Computed values

| crystal | symmetry | case | theory | remark | surface formation energy [J m⁻²] |
|---|---|---|---|---|---|
| In3Ga2P4Sb | Cm | (010) surface, 4.1 Å film | HSE06 hybrid DFT | - | 0.51 |
| orthorhombic NiSbO2(001) | No. 20 | 9.8 Å film | DFT (PBEsol) | - | 0.69 |
| WPd3 | Pmmn | (100) surface, 9.0 Å film | r2SCAN meta-GGA | - | 2.04 |
| tetragonal Pt5Ni4Cu(110) | No. 123 | 5.7 Å film | HSE06 hybrid DFT | doubtful: it includes the strain energy of another functional's geometry | 1.88 |
| rhombohedral ordered In0.2Ga0.2Al0.6Sb(11-20) | No. 160 | 8.8 Å film | HSE06 hybrid DFT | - | 0.53 |
| tetragonal Mg2Sn5(101) | No. 127 | 7.7 Å film | DFT (PBEsol) | - | 0.59 |
| cubic CaTiF6(001) | No. 225 | 16.5 Å film | r2SCAN meta-GGA | - | 0.32 |
| hexagonal BaPdAs(11-20) | No. 187 | 8.6 Å film | HISS | doubtful: it includes the strain energy of another functional's geometry | 0.83 |
| orthorhombic MnFe2Co3(010) | No. 65 | 8.0 Å film | SOGGA | doubtful: it includes the strain energy of another functional's geometry | 2.75 |
| orthorhombic KIO2F2(100) | No. 29 | 12.4 Å film | mBEEF | doubtful: it includes the strain energy of another functional's geometry | 0.28 |
| trigonal TiWN2(11-20) | No. 156 | 6.1 Å film | HSEsol | doubtful: it includes the strain energy of another functional's geometry | 1.44 |
| tetragonal Rh8Al(110) | No. 139 | 5.7 Å film | PET-OMAD-S (machine-learned potential) | - | 2.43 |
| monoclinic ordered Cd0.5Hg0.5Se(010) | No. 8 | 8.7 Å film | HISS | doubtful: it includes the strain energy of another functional's geometry | 0.27 |
| trigonal ZrPd2O6(11-20) | No. 162 | 5.1 Å film | AM05 | doubtful: it includes the strain energy of another functional's geometry | 1.37 |
| tetragonal In5N2P2Sb(100) | No. 119 | 3.9 Å film | HISS | doubtful: it includes the strain energy of another functional's geometry | 0.44 |
| tetragonal HfNb2N(101) | No. 129 | 9.3 Å film | optB88-vdW | doubtful: it includes the strain energy of another functional's geometry | 2.49 |